First-principles data

A nitrogen interstitial (N_i) in CoSi (cobalt monosilicide) (P213, cubic) (most stable site, N next to 2 Si and 3 Co, N taken from N2 gas) was studied in r2SCAN+rVV10 on rescaled r2SCAN geometries (remark: not checked against measurements), where its dissolution energy neglecting zero-point vibrations equals 2.83 eV and its solution energy E_sol with r²SCAN ZPE equals 2.87 eV.